Computed values

formula & case & theory & remark & log10 of the reaction rate per free site (s⁻¹) from the gas phase at 1 Torr and 100 °C & log10 of the reaction rate per free site (s⁻¹) from the gas phase at 1 Torr and 200 °C & log10 of the reaction rate per free site (s⁻¹) from the gas phase at 1 Torr and 300 °C & log10 of the reaction rate per free site (s⁻¹) from the gas phase at 1 Torr and 400 °C & log10 k for the surface reaction of the adsorbed reactant (k in s⁻¹, 100 °C) & log10 k for the surface reaction of the adsorbed reactant (k in s⁻¹, 200 °C) \\
\hline
α-cristobalite SiO2(101) with 4.9 single silanols per nm² & reaction O-Si(NMe2)3* + NH3 → O-Si(NH2)(NMe2)2* + HNMe2 (co-reactant's ligand exchange; following O-H* + Si(NMe2)4 → O-Si(NMe2)3* + HNMe2; the grafted Si is bonded to one O of the surface), 1.63 nm² cell & transition-state theory on RPBE//r²SCAN+rVV10 & r2SCAN+rVV10 missed its lab check on barriers; a higher saddle may lie on the way & -21.6 & -16.9 & -13.9 & -11.7 & -15.0 & -9.7 \\